Calculated properties

## unsupported (112) thin film of I41/amd anatase TiO$_{2}$ with a thickness of 6 metal-atom layers, adsorbate density 1 HCl/29 Å² on each face
r2SCAN+rVV10 results
remark: not checked against measurements
surface stress σ$_{s}$ parallel to the 5.34 Å side of the cell (+ tensile, − compressive): -2.04 N/m
surface stress ⊥ 5.34 Å cell edge (+ tensile, − compressive): -0.17 N/m
absolute shear surface stress along the 5.34 Å lattice vector: 0.53 N/m